First-principles data

At the DFT-r2SCAN level, trigonal Li₃Y₄Mg₂₉ (space group P3m1, #156) shows a bulk elastic modulus of 36 GPa.

At the the study of a defect (r2SCAN, against HSE06's band edges) level, As at the Se position (As_Se) in orthorhombic PbDyCuSe₃ (space group Pnma, #62) shows an E_form (mid-gap Fermi level, growth conditions favoring the defect) of 0.64 eV.

At the r2SCAN+rVV10 level, tetragonal Ag₂SiAs₂ (space group I4̄2d, #122) shows a cell volume per atom of 20.3 Å3/atom.

At the DFT-HSE06 level, orthorhombic Sr₁₅Ti₁₆SnO₄₈ (space group Fmm2, #42) shows a calculated band gap of 2.63 eV.

According to DFT-r2SCAN, orthorhombic UTiNi₂H₆ (space group Amm2, #38) has a modulus of elasticity in shear of 55 GPa and an elastic modulus of 146 GPa.

According to r2SCAN+rVV10, trigonal LiMgScTe₃ (space group P3̄1m, #162) has a density of 4.96 g/cm³, a formation energy with respect to competing phases of 23 meV atom⁻¹ and an atomization energy per atom of 3.78 eV/atom.

According to DFT-HSE06, tetragonal SnGeSi₂ (space group I4̄2d, #122) has a calculated direct band gap of 1.21 eV and a calculated E_g^SOC of 0.97 eV.

At the DFT-r2SCAN level, LaAg2Cd8Tl (space group I41/amd) shows a magnetic moment of 0.00 μ_B/atom.

At the r2SCAN+U level, monoclinic Ba₂Fe₂GeO₇ (space group P2₁, #4) shows a cell volume per atom of 16.4 Å3/atom.

According to r2SCAN+rVV10, monoclinic Cd₇Sb₂Te₄ (space group C2/c, #15) has a bulk elastic modulus of 42 GPa.

According to DFT-r2SCAN, double perovskite barium nickel tungstate has a magnetic moment of 0.00 μ_B/atom.

According to DFT-r2SCAN, monoclinic Zr₂₈Ti₈In₈Pb₅SnC₂₀Bi₆Te (space group Cm, #8) has a cell volume per atom of 18.8 Å3/atom.

According to r2SCAN+rVV10, trigonal CaY₄Si₃O₁₃ (space group P3̄, #147) has a magnetic moment of 0.00 μ_B/atom.

According to r2SCAN+rVV10, monoclinic LiB₂₈N₂₈ (space group P2/m, #10) has a modulus of elasticity in shear of 100 GPa and an elastic modulus of 245 GPa.

According to DFT-r2SCAN, orthorhombic TaNiGa (space group Pnma, #62) has a cell volume per atom of 14.0 Å3/atom.

According to r2SCAN+U+rVV10, tetragonal cobalt(III) oxide (space group I4̄m2, #119) has a modulus of elasticity in shear of 20 GPa and an elastic modulus of 56 GPa.

According to DFT-HSE06, tetragonal Rb₃SiH₃S₂ (space group I4cm, #108) has a formation energy per atom of -0.70 eV/atom.

At the r2SCAN+rVV10 level, a (3 1 0)-oriented surface of monoclinic Bi₂OF₄ (space group C2/c, #15) shows an E_surf of 0.56 J m-2.

At the G₀W₀@r2SCAN (with r2SCAN's spin-orbit coupling added) level, tetragonal Li₂BeGeS₄ (space group I4̄, #82) shows a calculated minimum direct band gap (G0W0+SOC) of 4.95 eV and a calculated offset of the smallest direct gap above the band gap in G0W0 with SOC of 0.27 eV.

According to the study of a defect (r2SCAN+rVV10, against HSE06's band edges), a H interstitial defect (Hᵢ) in orthorhombic Be₃Ge₂SiAs₆ (space group Fdd2, #43) has an E_form (mid-gap Fermi level, growth conditions favoring the defect) of 2.15 eV.

At the DFT-HSE06 level, cubic NiHfW₃O₁₂ (space group P2₁3, #198) shows a maximum local magnetic moment of 1.75 Bohr magnetons, a spontaneous magnetization of 0.00 T and an energetic preference for ferromagnetism over the lowest-lying alternative ordering of -1 meV per magnetic atom.

At the DFT-PBEsol level, triclinic Bi₂Zr₆O₁₅ (space group P1̄, #2) shows a formation energy per atom of -3.00 eV/atom.

According to DFT-r2SCAN, orthorhombic LiTa₅O₁₃ (space group Pmc2₁, #26) has a cell volume per atom of 11.7 Å3/atom.

According to DFT-r2SCAN, AuGe2 (space group Cmcm) has a modulus of elasticity in shear of 32 GPa and an elastic modulus of 84 GPa.